## amorphous SiO2 with 4.1 OH per nm², band of the symmetric Si-Cl stretch of Cl bonded to Si (one mode per cell) at the reacting site after the step O-H* + SiHCl3 → O-SiHCl2* + HCl, 1.5 nm² cell
rev-vdW-DF2 results
remark: such values missed their lab check in r2SCAN+rVV10; one small patch, and a learned potential made the glass; the product may have lower forms; less sure, as it couples to atoms that were held
harmonic wavenumber: 484 cm⁻¹

## amorphous InGaZnO4 with 6.9 OH per nm², band of the O-H stretch of weakly hydrogen-bonded OH bonded to Ga (one mode per cell) at the reacting site before the step O-H* + SiH3(NiPr2) → O-SiH3* + HNiPr2, 1.2 nm² cell
rev-vdW-DF2 results
remark: such values missed their lab check in r2SCAN+rVV10; one small patch, and a learned potential made the glass
harmonic wavenumber: 3661 cm⁻¹

## β-Si3N4(0001) with 6.0 NH2 and 6.0 NH per nm², band of the antisymmetric Si-O stretch of O bonded to C and Si (one mode per cell) at the reacting site after the step N-H* + SiPh(OMe)3 → N-SiPh(OMe)2* + MeOH, 1.5 nm² cell
PBEsol results
remark: such values missed their lab check in r2SCAN+rVV10; the product may have lower forms
harmonic wavenumber: 802 cm⁻¹

## Si(110) slab with H atoms on the remaining surface sites, band of the bend of SiH bonded to Ge and two Si (2 modes per cell) beside the reacting site before the step Si2H6(g) → Si2H5* + H* (at two bonded surface atoms (bare Si and bare Ge)), lateral cell size 1.3 nm²
r2SCAN+rVV10 results
harmonic vibrational frequency (intensity-weighted average): 622 cm⁻¹
harmonic wavenumber after deuteration (H → D): 460 cm⁻¹